DFT results

According to optB86b-vdW, NbNi₂ (Fd3̄m, No. 227) has a volume of 13 Å³/atom.

According to r2SCAN meta-GGA, Li₃Cl₂At (Imm2, No. 44) has a volume of 25 Å³/atom.

At the r2SCAN meta-GGA level, SrTaO3 (Imma) shows a calculated band gap of 0.0 eV.

At the DFT (PBEsol) level, CsAuSe₃ (C2/c, No. 15) (remark: doubtful) shows a static permittivity of 12.

At the r2SCAN meta-GGA level, HfTiPt₂W₂ (Imm2, No. 44) shows a density of 15.85 g/cm³, a mean distance to the nearest neighbour of 2.704 Å, a lattice constant a of 5.070 Å, a lattice constant b of 5.277 Å, a lattice constant c of 7.705 Å and a mean distance from the Pt site to its 6 nearest neighbours of 2.651 Å.

At the DFT-LDA level, LaFeMnSi₂ (I4̄m2, No. 119) shows a density of states within about 0.2 eV of the Fermi level of 0.764 states/eV per atom, a spin polarisation near the Fermi level of -22.90 % and a largest spin moment on one atom of 2.295 μB.

According to DFT (PBEsol), Ca₃PbS₄ (P4/mmm, No. 123) (under 2 GPa pressure) has a calculated band gap of 0.9 eV.

According to RPA@r2SCAN, YNiAgZn (R3m, No. 160) has an energy of formation of -0.3 eV/atom.

According to r2SCAN meta-GGA, Ag₂TlGaSSe₃ (P1, No. 1) (remark: doubtful: the gap is so narrow that the bands may be inverted) has a hole mass (harmonic mean over directions) of 0.130 m_e.

According to DFT (PBEsol), ordered Al₀.₅In₀.₅O (I4mm, No. 107) (remark: doubtful) has a hole mass (harmonic mean over directions) of 0.766 m_e.

At the r2SCAN meta-GGA level, InGa₂AlSb₄ (P4̄2m, No. 111) (biaxial ε_∥ = +2%, (001) plane) shows a lowest optical phonon at the zone centre (negative if imaginary) of 50.25 cm⁻¹.

At the PBEsol0 level, Li₂NaTaS₄ (P4̄2m, No. 111) (biaxial ε_∥ = +4.5%, (001) plane) shows a calculated smallest direct gap of 5.066 eV.

At the SCAN0 level, Rb₂NaAuO (P4/mmm, No. 123) shows a calculated band gap of 2.5 eV.

According to DFT (PBEsol), Ta₂NbSi₂C₅ (P3m1, No. 156) has a volume of 12 Å³/atom.

At the MACE-MPA-0 (machine-learned potential) level, InAu2Bi (Pm) (remark: doubtful: it relaxed to a cell whose proportions differ from the given one's by over 8%; without LO-TO splitting) shows a top optical phonon of 105 cm-1.

According to MACE-MPA-0 (machine-learned potential), SrMgZn2 (R-3m) has an elastic constant C44 of 16.09 GPa, a Poisson's ratio (Hill average) of 0.277, a longitudinal speed of sound in a polycrystal of 3.708 km/s, a transverse speed of sound in a polycrystal of 2.061 km/s and an elastic Debye temperature of 230.6 K.

According to r2SCAN meta-GGA, Cs₂AuAs (Cmcm, No. 63) (biaxial ε_∥ = +0.75%, (001) plane) has a lattice constant a of 11.22 Å, a lattice constant b of 7.877 Å, a lattice constant c of 6.745 Å, a density of 5.992 g/cm³, a mean distance to the nearest neighbour of 3.105 Å and a shortest distance from Au to its first shell of neighbours of 2.504 Å.

At the DFT (PBEsol) level, InGaAlN₃ (P3m1, No. 156) (under 10 GPa pressure) (remark: without LO-TO splitting) shows a top optical phonon of 791 cm-1.

According to DFT (PBEsol), CuZr₂Sb₃ (P4̄m2, No. 115) has an elastic constant C33 of 170.2 GPa, an elastic constant C44 of 41.30 GPa, a Poisson's ratio (Hill average) of 0.291, a longitudinal speed of sound in a polycrystal of 4.650 km/s, a transverse speed of sound in a polycrystal of 2.526 km/s and an elastic Debye temperature of 302.0 K.

According to r2SCAN meta-GGA, CuNi₂InSb (P3m1, No. 156) has an energy of formation of -0.1 eV/atom.

At the DFT (PBEsol) level, HfRu₄Zn₂Ge (P4/mmm, No. 123) shows an elastic constant C33 of 311.1 GPa, an elastic constant C44 of 122.9 GPa, a Poisson's ratio (Hill average) of 0.307, a longitudinal speed of sound in a polycrystal of 5.477 km/s, a transverse speed of sound in a polycrystal of 2.888 km/s and an elastic Debye temperature of 398.5 K.

At the r2SCAN+rVV10 level, B2 PdAl shows a density of states within about 0.4 eV of the Fermi level of 0.292 states/eV per atom.

At the r2SCAN meta-GGA level, IrRhCdGa (F4̄3m, No. 216) shows an energy of formation of -0.3 eV/atom.

According to HSE06 hybrid DFT, CsK₂LiCl₄ (Cmmm, No. 65) has a calculated band gap of 6.1 eV.

According to r2SCAN+rVV10, PbO (Pnma, No. 62) (biaxial ε_∥ = -3%, (100) plane) (remark: without LO-TO splitting) has a top optical phonon of 528 cm-1.

At the DFT (PBEsol) level, B1 BaO (under 0.5 GPa pressure) shows a volume of 21 Å³/atom.

At the r2SCAN meta-GGA level, Mg₂ZnO₃ (Immm, No. 71) shows a volume of 10 Å³/atom.

At the DFT (PBEsol) level, Ti₃Ru₅ (P6̄m2, No. 187) (using the Mo₃Ru₅ cell parameters) shows a density of states within about 0.2 eV of the Fermi level of 1.115 states/eV per atom.

According to DFT (PBEsol), AlP (P4₂/mnm, No. 136) has an elastic Debye temperature of 426.3 K. In experiments on AlP (F-43m), the Debye temperature is 687 K (300 K).

According to MS-B86bl, CaIn₃ (Fm3̄m, No. 225) (remark: doubtful) has a density of states within about 0.2 eV of the Fermi level of 0.562 states/eV per atom and a mean Fermi velocity of 9.025 10⁵ m/s.

According to PET-OMat-S (machine-learned potential), W₂Mo₂Ru₃Pt (Cmm2, No. 35) has an energy of formation of -0.1 eV/atom.

According to PET-OMAD-S+D3(BJ) (machine-learned potential), KNa₂SbS₂Se₂ (Fmm2, No. 42) has an elastic Debye temperature of 232.4 K.